Formula	Space group	System	Functional	Remark	Phonon frequency at 50% cumulative lattice thermal conductivity [THz]	Phonon MFP at 50% thermal conductivity accumulation [nm]
AlN	-	Pb substitutional on Al, q = -1, defect density 1×10²⁰ cm⁻³, RTA at 300 K, without phonon-carrier scattering	r2SCAN + T-matrix and Boltzmann transport	this method missed its lab check on dopants that give free carriers; the defect's scattering is probably a little low	7.0	42
3C-SiC	F-43m	I substitutional on C, q = +3, defect density 1×10²⁰ cm⁻³, RTA at 300 K, without phonon-carrier scattering	PBEsol (partly with r2SCAN force constants) + T-matrix and Boltzmann transport	the same calculation in r2SCAN missed its lab check on dopants that give free carriers; the defect's scattering is probably a little low; may not be converged in the phonon mesh; from a small supercell, whose images affect the defect strongly	2.6	320
C	Fd-3m	Cr on C's site, neutral, 2 unpaired electrons, 1e20 defects/cm³, 300 K, relaxation-time approximation	r2SCAN + T-matrix and Boltzmann transport	this method missed its lab check; leaves out scattering by the defect's spin or reorientation	5.9	330
GaAs	-	C substitutional on Ga, q = -1, defect density 1×10²⁰ cm⁻³, RTA at 300 K, without phonon-carrier scattering	r2SCAN + T-matrix and Boltzmann transport	this method missed its lab check on dopants that give free carriers; the defect's scattering is probably a little low	1.4	120
wurtzite BeO	P63mc	vacancy on O's site, neutral, 1e20 defects/cm³, 300 K, relaxation-time approximation	HSE06 (partly with r2SCAN force constants) + T-matrix and Boltzmann transport	the same calculation in r2SCAN missed its lab check; a lower structure may have been missed; this charge state may not be the stable one	8.3	67
InP	-	Bi substitutional on In, charge state 0, defect concentration 1×10²⁰ cm⁻³, T = 300 K, within the RTA	PBEsol (partly with r2SCAN force constants) + T-matrix and Boltzmann transport	the same calculation in r2SCAN missed its lab check; from a small supercell, whose images affect the defect strongly	1.0	150
Si	-	interstitial Au, q = +1, defect density 1×10²⁰ cm⁻³, RTA at 300 K, without phonon-carrier scattering	HSE06 (partly with r2SCAN force constants) + T-matrix and Boltzmann transport	the same calculation in r2SCAN missed its lab check on dopants that give free carriers; from a small supercell, whose images affect the defect strongly; rough, as an atom is too loosely held to be harmonic	3.2	69
bixbyite In2O3	Ia-3	Ni on In's site, S6-symmetric In site, charge +1, no free-carrier scattering, 1e20 defects/cm³, 300 K, relaxation-time approximation	r2SCAN + T-matrix and Boltzmann transport	this method missed its lab check on dopants that give free carriers; the defect's scattering is probably a little low; the change in the bonds probably reaches beyond the atoms calculated	1.5	130
cubic BAs	F-43m	interstitial P, q = -1, defect density 1×10²⁰ cm⁻³, RTA at 300 K, without phonon-carrier scattering	HSE06 (partly with r2SCAN force constants) + T-matrix and Boltzmann transport	the same calculation in r2SCAN missed its lab check on dopants that give free carriers; from a small supercell, whose images affect the defect strongly	2.0	810
monoclinic Ga2O3	-	C substitutional on Ga, tetrahedral Ga site, charge +1, C relaxed off the site, no free-carrier scattering, 1e20 defects/cm³, 300 K, relaxation-time approximation	PBEsol (partly with r2SCAN force constants) + T-matrix and Boltzmann transport	the same calculation in r2SCAN missed its lab check on dopants that give free carriers; the defect's scattering is probably a little low	2.0	77
sapphire (Al2O3)	-	In substitutional on Al, charge state 0, defect concentration 1×10²⁰ cm⁻³, T = 300 K, within the RTA	HSE06 (partly with r2SCAN force constants) + T-matrix and Boltzmann transport	the same calculation in r2SCAN missed its lab check	4.8	37
MgO	-	Fe substitutional on Mg, 300 K, defect conc. 1E20/cm3, q = +1, 5 unpaired e⁻, relaxation-time approx., excl. free-carrier scattering	PBEsol (partly with r2SCAN force constants) + T-matrix and Boltzmann transport	the same calculation in r2SCAN missed its lab check on dopants that give free carriers; the defect's scattering is probably a little low; leaves out scattering by the defect's spin or reorientation	6.3	29
Ge	-	interstitial Na, q = +1, defect density 1×10²⁰ cm⁻³, RTA at 300 K, without phonon-carrier scattering	HSE06 (partly with r2SCAN force constants) + T-matrix and Boltzmann transport	the same calculation in r2SCAN missed its lab check on dopants that give free carriers	1.2	780
zinc-blende Ge0.5Si0.5	-	Ca substitutional on Si, ordered cell, q = 0, Ca relaxed off-site, n_def = 1e20 cm⁻³, 300 K, BTE-RTA	r2SCAN + T-matrix and Boltzmann transport	this method missed its lab check; rough, as its electronic state depends on the k-points; the real, disordered material conducts heat much less well; rough, as an atom is too loosely held to be harmonic; sensitive to a small gap between the defect's levels	1.3	280
zinc-blende BP	-	interstitial Si, q = +2, defect density 1×10²⁰ cm⁻³, RTA at 300 K, without phonon-carrier scattering	PBEsol (partly with r2SCAN force constants) + T-matrix and Boltzmann transport	the same calculation in r2SCAN missed its lab check on dopants that give free carriers; from a small supercell, whose images affect the defect strongly; the force constants are rough	3.1	1200
ZnInGaO4	R3m	P on O's site, ordered model, (3 Ga + 1 Zn)-coordinated O site, charge +1, P relaxed off the site, no free-carrier scattering, 1e20 defects/cm³, 300 K, relaxation-time approximation	r2SCAN + T-matrix and Boltzmann transport	this method missed its lab check on dopants that give free carriers; the defect's scattering is probably a little low; the real, disordered material conducts heat much less well	1.3	270
ZnO	-	Be substitutional on Zn, charge state 0, defect concentration 1×10²⁰ cm⁻³, T = 300 K, within the RTA	r2SCAN + T-matrix and Boltzmann transport	this method missed its lab check	2.0	120